Calculated properties

rev-vdW-DF2 predicts that CH$_{3}$CH(CH$_{3}$)OH* on Rh(111) has a shortest bond from adsorbate O to surface Rh of 2.24 Å, a C-C bond length within the adsorbate of 1.51 Å and a C-O bond length within the adsorbate of 1.47 Å.